| Compound | Symmetry | System | Functional | Remark | Result |
|---|---|---|---|---|---|
| Mo-Ru compound MoRu | P4/mmm | - | revPBE | - | DOS near E_F (about ±0.2 eV) 1.027 states/eV per atom; average v_F 6.216 10⁵ m/s |
| GeC (germanium carbide) | I-4m2 | - | PBE | doubtful | DOS near E_F (about ±0.2 eV) 0.165 states/eV per atom |
| Al1 Ga1 N1 Sb1 | Pmm2 | - | PBE+D3 | - | DOS near E_F (about ±0.2 eV) 0.307 states/eV per atom; average v_F 7.564 10⁵ m/s |
| Li-Mg compound Li4Mg | C2/m | +1.5% biaxial strain in the (001) plane | PBEsol | - | DOS near E_F (about ±0.2 eV) 0.504 states/eV per atom; strain energy per atom 0.683 meV atom⁻¹; average in-plane normal stress (+ tensile, − compressive) 0.553 GPa |
| vanadium hafnium tantalum silicide (VHfTa2Si2) | Amm2 | at 6 GPa | LDA | - | DOS near E_F (about ±0.2 eV) 0.689 states/eV per atom |
| Mo-Pt-Al compound Mo6PtAl | Pm-3 | - | r2SCAN+rVV10 | - | DOS near E_F (about ±0.2 eV) 0.486 states/eV per atom |
| ordered Hf0.5Zr0.5NiSi2 | Pm | -1.5% biaxial strain in the (001) plane | PBE | - | DOS near E_F (about ±0.2 eV) 0.253 states/eV per atom |
| C3 Ge2 Si5 | Imm2 | +2% uniaxial strain along [001] | LDA | - | DOS near E_F (about ±0.2 eV) 0.145 states/eV per atom |